DFT results

At the TM level, a (10-11)-oriented Hf<sub>5</sub>N<sub>4</sub> surface (R-3m, no. 166) (film thickness 8.2 Å) (remark: doubtful: it includes the strain energy of another functional's geometry) shows a γ<sub>surf</sub> of 2.45 J m⁻². According to HSE06, a (100)-oriented TiTa<sub>2</sub>NbC<sub>4</sub> surface (I-4m2, no. 119) (film thickness 4.4 Å) (remark: doubtful: it includes the strain energy of another functional's geometry) has a γ<sub>surf</sub> of 1.92 J m⁻². At the HSE06 level, a (101)-oriented WMo<sub>4</sub>Si<sub>3</sub> surface (I4/mcm, no. 140) (film thickness 8.7 Å) (remark: doubtful: it includes the strain energy of another functional's geometry) shows a γ<sub>surf</sub> of 2.54 J m⁻². According to PET-MAD-S 1.6 (machine-learned potential), a (010)-oriented TiTa<sub>2</sub>Mo surface (Immm, no. 71) (film thickness 4.6 Å) has a γ<sub>surf</sub> of 2.53 J m⁻².